DFT results

Mo₂AlKO₈ (space group P3̄m1) / HSE06@PBE / calculated minimum direct band gap 5.746 eV
NbFe (space group Cmmm) / GGA-PBEsol (remark: not the ground state) / electronic density of states near the Fermi level (within about 0.2 eV) 0.818 states/eV per atom / Fermi-surface average of vF 4.856 10⁵ m/s / spin polarisation near the Fermi level 5.73 % / maximum local spin moment 1.715 μB